Computed values

Crystal; Space group; Functional; Remark; Enthalpy of formation [eV/atom]
BaPt3; R-3m, No. 166; vdW-DF3-opt1; doubtful: it includes the strain energy of another functional's geometry; -0.59
RhCo3; Pm-3m, No. 221; r2SCAN; doubtful; -0.02
BaHfF6; Cmme; PET-MAD-S 1.6 (machine-learned potential); -; -4.21
In5GaP4Sb2; Cm, No. 8; MS-PBEl; doubtful: it includes the strain energy of another functional's geometry; -0.14